Computed values

- CH$_2$/Ru(0001): RPBE//rev-vdW-DF2 (remark: the same calculation in rev-vdW-DF2 missed its lab check) formation energy w.r.t. CH$_4$(g) + H$_2$(g) 0.94 eV
- SiH$_3$OC(CH$_3$)(CHC(CH$_3$)(O))* → SiH$_2$OC(CH$_3$)(CHC(CH$_3$)(O))* + H* on Ir(111): RPBE//rev-vdW-DF2 (remark: the barrier may be far too high, as the path may not begin at the reactant's lowest pose; it probably has a faster way to split; no saddle was found on the path; further bonds break past the saddle; the top lies below the separated reactants or products) highest energy on the proposed pathway, relative to the vapor-phase reactant 0.19 eV
- one Ag atom on free-standing graphene with a Stone-Wales defect: r2SCAN+rVV10 (remark: this method missed its lab check; the atom heals the defect) energy at the penetration transition state, referenced to the free atom 5.03 eV, energy relative to bulk Ag at the transition state for passing through 8.20 eV, energy change from an adatom on the pristine sheet to the transition state for crossing the sheet 5.31 eV
- ZnSe (zinc monoselenide) (space group #216), Zn-site Hg at the (111) ISF, q = 0: HSE06 on r2SCAN geometries (remark: not checked against measurements) E$_{seg}$ at the site nearest the fault plane, negative for binding -0.007 eV
- h-BN (space group P63/mmc), Pt on B's site: r2SCAN+rVV10 Bader charge of the Pt atom in charge state +1 1.02 e, Bader charge of the Pt atom in charge state 0 0.81 e, Bader charge of the Pt atom in charge state -1 0.55 e, Bader charge of the Pt atom in charge state -2 0.33 e, Bader charge of the Pt atom in charge state -3 0.07 e
- Os (osmium) (space group #194), freestanding 0.96-nm-diameter nanowire oriented along the [2-1-10] direction, 14 atoms per period: PBEsol on rescaled r2SCAN geometries (remark: functionals differ widely on its moments) maximum atomic magnetic moment 0.00 Bohr magnetons
- 6.25 cat.% Al-doped monoclinic (P21/c) HfO$_2$ with charge-compensating vacancies on 1.56% of the oxygen sites and the dopants filling consecutive cation planes perpendicular to the c axis of the polar phase, σ = 0, Hf$_{30}$Al$_2$O$_{63}$ supercell: r2SCAN+rVV10 mass per unit volume 9.795 g/cm^3, effective polar optical phonon frequency 337 cm^-1
- low-density a-InGaZnO$_4$ (ρ = 4.75 g/cm³), Zn atom (bonded to 4 O; 3.73 Å from the defect) at an O vacancy holding one H (charge +1; as H on metal; the missing O was bonded to 2 In and 1 Zn; nearest metals In at 2.1 Å, Zn at 2.5 Å, In at 2.6 Å, Zn at 2.9 Å and Zn at 3.7 Å): HSE06 on r2SCAN geometries (remark: such values missed their lab check; a learned potential made the glass; the sign means little, as η is near 1) ⁶⁷Zn quadrupole coupling C_Q (eQV_zz/h) -16.5 MHz
- the aqueous cleavage of the Si-Si bond of Si(OH)3-SiH2BH3⁻ (a cluster model of boron-doped silicon) by HF, 3 further explicit waters, etchant at 1 mol/L, associative path: DLPNO-CCSD(T)/CBS//B3LYP-D4 plus ωB97M-V/SMD solvation (remark: this method missed its lab check; the change with temperature is unreliable) log10 of the per-bond transition state theory rate in s⁻¹ at 80 °C in 1 M etchant -15.5
- NiCp2 adsorbed on Ni-terminated δ-Ni2Si(100) (axes b < a < c): rev-vdW-DF2 change in zero-point energy upon adsorption 0.01 eV, q$_{ads}$ (Bader) -0.01 e, adsorption-induced work function change at a coverage of one adsorbate per 1.57 nm² -0.77 eV, maximum harmonic vibrational wavenumber of the adsorbate 3160 cm^-1
- tetragonal (P42/nmc) ZrO2 with Si on 3.12% of the cation sites and uncompensated vacancies on 3.12% of the O sites, stress-free, one quasi-random Zr31SiO62 cell: PBEsol (remark: the same calculation in r2SCAN+rVV10 missed its lab check) energy relative to the polar orthorhombic Pca2_1 phase -5.9 meV per formula unit
- α-quartz SiO$_2$(0001) with 9.7 OH per nm², all in geminal Si(OH)2 pairs, etch step (*O)2Si(OH)2 + HCl(g) → (*O)2SiCl(OH) + H2O(g) (HCl replacing OH), surface unit cell of 1.44 nm²: r2SCAN+rVV10 (remark: the saddle may be that of another motion) net Bader charge on the reacting Si atom at the saddle point 3.28 e, net Bader charge on the reacting O atom at the saddle point -1.26 e, net Bader charge on the reacting Cl atom at the saddle point -0.77 e, net Bader charge on the reacting H atom at the saddle point 0.61 e
- gas-phase reaction V(NHMe)4 → V(NHMe)3 + NHMe: ωB97M(2)//PBE0-D3(BJ) (remark: not checked against measurements) bond dissociation enthalpy at 298 K 328.9 kJ/mol
- amorphous MoO$_3$ with an OH density of 4.1 nm⁻², as a model of native Mo oxide, reaction [C4H9S]* + HfCl4 → Cl* + [C4H9S]HfCl3 at a full inhibitor layer of butanethiol (bound by BuSH + OH* → C4H9S* + H2O; 4.1 per nm²), 1.46 nm² surface unit cell, gas-phase pressure of 10 Pa: transition-state theory on rev-vdW-DF2//r2SCAN+rVV10 (remark: not checked against measurements; from a constrained structure, not a true saddle; one patch of a glass that a learned potential made; the products lie above the transition state; with estimated vibrations) Arrhenius parameter E$_a$ for the rate constant from the adsorbed state at 250 °C 1.19 eV, log k (base 10, k in s⁻¹) for the surface reaction from the adsorbed state at 250 °C 1.6, log10 γ (γ = reaction probability per collision) at 250 °C -12.4
- neutral complex [Au(C$_3$H$_4$N$_2$)(OH)] in water, linear, singlet, ligand bound by 1 ring N, protonated at ring N; ligand, in any protonation state: imidazole: ωB97M-V/SMD//B3LYP-D4 with 12 explicit outer waters total IAO charge on the outer water molecules -0.13 e
- gas-phase dissociative ionization e⁻ + AlPhCl → AlCl + Ph⁺ + 2 e⁻: ωB97M-V//ωB97X-D3(BJ) (remark: not checked against measurements) thermochemical threshold E$_{th}$(0 K) 9.82 eV